Crystal & Space group & Theory & Volume [Å³ per atom] \\
\hline
La5Ru4As2P2O6 & I4/mmm, no. 139 & DFT-r2SCAN & 17.9 \\